Simulation summary

amorphous InGaZnO4, Ga atom (bonded to 4 O; 3.36 Å from the defect) at an O vacancy holding two H (charge 0; as two H on metals; the missing O was bonded to 3 In and 1 Ga; nearest metals Ga at 1.7 Å, In at 2.1 Å, In at 2.3 Å, In at 2.6 Å and Zn at 3.4 Å) by HSE06 on r²SCAN geometries (remark: such values missed their lab check; a learned potential made the glass) -> ⁷¹Ga quadrupolar coupling constant C_Q 17.0 MHz